{"compound": "rhombohedral aluminum trifluoride", "system": "manganese interstitial (Mnᵢ)", "method": "DD-RSH-CAM", "remark": "a lower state may be missing; less sure for a partly filled d or f shell; the host's gap may be too wide; this method missed its lab check", "(+2/+1) defect level above the top of the valence band [eV]": 11.79, "(+2/+1) defect level below the bottom of the conduction band [eV]": 3.73, "(+1/-1) defect level above the top of the valence band [eV]": 12.31, "(+1/-1) defect level below the bottom of the conduction band [eV]": 3.22, "(-1/-3) defect level above the top of the valence band [eV]": 14.34, "(-1/-3) defect level below the bottom of the conduction band [eV]": 1.19}
{"compound": "pre-reaction complex of the gas-phase protolysis HfCl₄ + CH₃C(O)OH → Hf(CH₃C(O)O)Cl₃ + HCl", "system": "in the singlet electronic state", "method": "ωB97X-D3(BJ)", "hafnium–chlorine distance for the bond that the reaction cleaves [Å]": 2.41, "Mayer bond order (MBO) of the Hf–Cl bond cleaved during the reaction": 0.89, "hydrogen–oxygen distance for the bond that the reaction cleaves [Å]": 0.99, "Mayer bond order (MBO) of the H–O bond cleaved during the reaction": 0.88, "Hf–O distance (bond formed in the reaction) [Å]": 2.23, "MBO of the Hf–O bond that forms in the reaction": 0.38}
{"compound": "otherwise pristine GaAs(001)-(2×4)β2", "system": "reaction Ga(C2H5)2* → GaC2H5* + H* + C2H4(g) (β-hydride elimination; the group's β H atom goes to a surface As atom that is two bonds from its site) at a threefold atom at the trench's edge and the dimer atom that it bears (Ga-H and As-Ga(C2H5)2), in-plane supercell area 2.55 nm²", "method": "rev-vdW-DF2//r2SCAN+rVV10", "remark": "not checked against measurements; the initial surface has a lower form", "reaction energy with products at infinite separation [eV]": 1.97, "energy change of reaction up to the adsorbed products [eV]": 1.59}
{"compound": "SiH₂SiH₂* → 2 SiH₂* on Cl-precovered, Si-terminated Mo₃Si(110) (4.4 Cl nm⁻²)", "system": "slab cell with a surface area of 1.35 nm²", "method": "optB88-vdW//rev-vdW-DF2", "remark": "the same calculation in rev-vdW-DF2 missed its lab check on clean surfaces' barriers; the barrier may be too high, as the path starts above the reactants' lowest state; no saddle was found on the path", "barrier along the proposed path, relative to the adsorbed reactant [eV]": 0.52, "ΔE from the separately adsorbed products to the top of the proposed path [eV]": 0.96, "peak energy shift ΔE_peak vs. the clean surface (proposed path, gas-referenced energies) [eV]": -0.35}
{"compound": "gaseous Rh(NH2)2", "system": "name: diamidorhodium", "method": "CCSD(T)//ωB97X-D3(BJ)", "remark": "not checked against measurements; this method's vertical and adiabatic electronic energies are in an impossible order, so at least one is poor", "vertical electron affinity (VEA) [eV]": 1.27}
{"compound": "bilayer of H-WSeTe (Se-W-Te from the bottom) on H-WSeTe (Te-W-Se from the bottom) with its upper layer shifted 5/12 of the cell's long diagonal from AbA AcA stacking", "system": "sites lettered from the bottom, anions in capitals, AbA BaB is at 1/3", "method": "r2SCAN+rVV10", "remark": "not checked against measurements", "relative energy with respect to AbA BaB stacking [meV per unit cell]": 10.33, "distance from the top atomic plane of the lower layer to the bottom atomic plane of the upper layer [Å]": 3.285}
{"compound": "Si", "space_group": "P63/mmc", "system": "hexagonal-diamond structure, in shear on (10-10) along [-12-10], other stresses relaxed", "method": "DFT (r2SCAN)", "remark": "not checked against measurements", "γ_eng at τ_peak [%]": 24.5}
{"compound": "reaction Rh(Me-amd)(CO)2* → Rh(CO)2* + Me-amd* on Rh(111) precovered with 5.7 NH per nm²", "system": "1.57 nm² cell, Me-amd: N,N'-dimethylacetamidinate", "method": "rev-vdW-DF2", "remark": "this method missed its lab check on clean surfaces' barriers; the barrier may be too high, as the path starts above the reactants' lowest state", "intrinsic activation energy of the surface step, from the adsorbed reactant [eV]": 0.49, "TS energy vs. gas-phase reactant [eV]": -1.86}
{"compound": "reaction Ti(cyclo[CCHCHCHCH])(CH3)2(Cp)* → Ti(CH3)2(Cp)* + cyclo[CCHCHCHCH]* on Si-terminated TiSi(210) (axes b < c < a)", "method": "harmonic transition-state theory on r2SCAN+rVV10//rev-vdW-DF2", "remark": "the same calculation in rev-vdW-DF2 missed its lab check on barriers; an adsorbate's ring lies on the surface, and has nearly left its metal", "log10 k_fwd (s⁻¹) at 200 °C": 1.3, "log10 k_fwd (s⁻¹) at 300 °C": 3.2, "log10 k_fwd (s⁻¹) at 400 °C": 4.5}
{"compound": "tetragonal (P42/nmc) ZrO2 with Ca on 6.25% of the cation sites and compensating vacancies on 3.12% of the O sites", "system": "clamped to the polar phase's (001) plane at 0% biaxial strain, in its own lowest orientation, one quasi-random Zr30Ca2O62 cell", "method": "r2SCAN+rVV10", "remark": "this method missed its lab check; the polar phase is strongly distorted; the tetragonal cell is distorted, and is tetragonal only on average", "film energy relative to the polar orthorhombic phase (Pca2_1) film [meV per formula unit]": -9.0}
{"compound": "a free-standing (101) film of 6 cation layers cut from tetragonal (P42/nmc) ZrO2", "system": "indexed on a 3.6 × 3.6 × 5.2 Å cell, with 2 H2O taken up on each face, doped with 1 Sr for Zr and 1 O vacancy per 45 Å² cell, dopants in the second cation layer", "method": "LDA on r2SCAN+rVV10 geometries", "remark": "not checked against measurements; includes a lasting rearrangement of the host; sensitive to the arrangement of H", "doping-induced change in the vacuum level difference (dopant-side surface minus opposite surface) [eV]": -0.70}
{"compound": "missing oxygen atom in amorphous In-Ti oxide with an In-to-Ti atomic ratio of 5:1", "method": "HSE06 (relaxed in HSE06)", "remark": "a learned potential made the glass; probably too shallow; leaves out levels buried in the valence band; some of its traps are shallow in r2SCAN, and may ionise in a larger cell", "site-to-site spread (SD) of the occupied defect Kohn-Sham eigenvalue, charge state 0 [eV]": 0.37}
{"compound": "TS1 for Ge–Se cleavage by HF in the GeSe cluster model GeH₂(OH)-SeGeH₃ in aqueous solution", "system": "3 further explicit waters, etchant at 1 mol/L, associative path; at this point: Ge-F forms and 2 H transfers", "method": "B3LYP-D4/C-PCM", "r(Ge–Se_leaving) [Å]": 2.561, "magnitude of the imaginary frequency ν‡ [1/cm]": 546, "forming Ge–F bond distance [Å]": 2.040, "angle between the forming bond and the leaving-group bond [deg]": 178}
{"compound": "product complex of the gas-phase ligand exchange Ni(Me-amd)2 + AlH3 → NiH(Me-amd) + AlH2(Me-amd)", "system": "singlet; Me-amd: N,N'-dimethylacetamidinate", "method": "r2SCAN-D4//ωB97X-D3(BJ)", "remark": "not checked against measurements; spin-contaminated", "relative enthalpy ΔH at 298 K (isolated reactants taken as zero) [kJ/mol]": -241.3}
{"compound": "the aqueous conversion of [Ge(C7H4O3)(OH)4]²⁻ (octahedral, singlet, ligand bound by 1 carboxyl O and 1 phenolic O) to [Ge(C7H4O3)(OH)4]²⁻ (trigonal bipyramidal, singlet, ligand bound by 1 phenolic O)", "system": "ligand, in any protonation state: salicylate", "method": "ωB97M-V/SMD//B3LYP-D4 with 12 explicit outer waters and a learned potential's vibrations", "remark": "not checked against measurements; unsure by about 10 kJ/mol", "standard ΔG at 25 °C [kJ/mol]": 27.0}
{"compound": "gaseous Ga(EtCp)", "system": "name: (ethylcyclopentadienyl)gallium", "method": "binary-encounter-Bethe (BEB) theory on G0W0 levels//ωB97X-D3(BJ)", "remark": "not checked against measurements", "σ_ion (total, electron impact, 70 eV) [Å²]": 21.4, "σ_ion (total, electron impact, 100 eV) [Å²]": 20.6, "σ_ion (total, electron impact, 200 eV) [Å²]": 16.3, "σ_ion (total, electron impact, 500 eV) [Å²]": 9.71, "σ_ion (total, electron impact, 1000 eV) [Å²]": 5.97}
{"compound": "clean (100) facet of the cubic polymorph of TaN (distorted structure)", "system": "S atom (bonded to H and C, and to Ta of the surface) of intact adsorbed BuSH, surface coverage 0.65 nm⁻²", "method": "r2SCAN ΔSCF on r2SCAN+rVV10 geometries", "remark": "its lab check passed, but had no case like this; the thin slab distorts; the surface is metastable, as it has a lower form; the slab is probably too thin, so it may be 0.4 eV off", "S 2p3/2 BE (vs. E_F, one-point calibration to experiment) [eV]": 164.49}
{"compound": "Si–N bond cleavage by F⁻ in the silicon nitride cluster model SiF₃-N(SiH₃)₂ in aqueous solution", "system": "2 additional explicit H₂O, etchant at 1 mol L⁻¹, associative reaction path", "method": "ωB97M-V/C-PCM//B3LYP-D4", "remark": "this method missed its lab check; the change with temperature is unreliable; ωB97M-V's Si-N barriers are far below those from measured etch rates", "per-bond log10 TST rate (rate in s⁻¹) for 1 M etchant at T = 80 °C": 4.1}
{"compound": "the aqueous reaction HCl + Sn(OH)3(OSnF2(OH)) → SnF2Cl(OH) + Sn(OH)4", "system": "undissociated molecules at 1 mol/L in pure water, no explicit solvent", "method": "DLPNO-CCSD(T)/CBS//B3LYP-D4 plus ωB97M-V/SMD solvation", "remark": "checked against only a few measurements", "free energy of reaction ΔG_r (T = 25 °C) [kJ/mol]": -54.7}
{"compound": "hydroxylated β-Ga₂O₃(010) with 5.8 terminal and 5.8 bridging OH/nm²", "system": "reaction O-Sn(iPr)(NMe2)2* + H2O → O-Sn(iPr)(NMe2)(OH)* + HNMe2 (co-reactant's ligand exchange; following O-H* + Sn(iPr)(NMe2)3 → O-Sn(iPr)(NMe2)2* + HNMe2; the grafted Sn is bonded to one O and two OH of the surface), in-plane supercell area 1.37 nm²", "method": "transition-state theory on ωB97M-V//r2SCAN+rVV10", "remark": "r2SCAN+rVV10 missed its lab check on barriers; a barrierless path may exist; a higher saddle may lie on the way; the barrier may be largely the molecule's release from another site; the products lie above the transition state; the reference surface relaxed to a lower form", "log₁₀ of the first-order rate constant for reaction from the adsorbed state, in s⁻¹, at 400 °C": 4.6}
{"compound": "a free-standing (001) film of 6 cation layers cut from polar orthorhombic (Pca21) ZrO2", "system": "polar axis c, at -1.5% biaxial strain, with 1 × (OH⁻ added on the positive face and H⁺ added on the negative face) per 26 Å² cell", "method": "r2SCAN on r2SCAN+rVV10 geometries", "remark": "not checked against measurements; rough, as the bare film leaves this phase", "reaction energy relative to the bare film per pair of charges added to the surfaces, with uptake of H₂O (negative if favorable) [eV]": -0.412}
{"compound": "gaseous imidazole", "method": "binary-encounter-Bethe (BEB) theory on G0W0 levels//ωB97X-D3(BJ)", "remark": "not checked against measurements", "electron-impact ionization rate constant (Maxwellian EEDF, T_e = 2 eV) [m³/s]": 3.7e-16, "electron-impact ionization rate constant (Maxwellian EEDF, T_e = 3 eV) [m³/s]": 2.6e-15, "electron-impact ionization rate constant (Maxwellian EEDF, T_e = 5 eV) [m³/s]": 1.5e-14, "electron-impact ionization rate constant (Maxwellian EEDF, T_e = 10 eV) [m³/s]": 7.6e-14}
{"compound": "clean Ti(0001)", "system": "ordered monolayer of the amine C6H7N (R-NH2 → RNH2*, R = phenyl), Γ = 3.37 molecules nm⁻², 1/cell", "method": "BEEF-vdW on rev-vdW-DF2 geometries", "remark": "this kind of calculation missed its lab check; r2SCAN+rVV10's magnetism here may be an artefact; such changes were mostly too negative; a ring has leant over, and binds through its carbons; without spin, though the layer may be magnetic", "work function change upon coating [eV]": -1.80}
{"compound": "In₂O₃ (amorphous)", "system": "In atom (bonded to 4 O; to 5 O without the defect; 3.16 Å from the defect) at interstitial H (charge -1; as H on metal; nearest metals In at 1.9 Å, In at 2.7 Å, In at 2.9 Å, In at 3.1 Å and In at 3.2 Å)", "method": "DFT (r2SCAN)", "remark": "such values missed their lab check, which had only other elements; a learned potential made the glass; usually not the lowest form at this charge", "¹¹⁵In quadrupolar coupling constant C_Q [MHz]": -328, "asymmetry parameter of the nuclear quadrupole interaction": 0.89}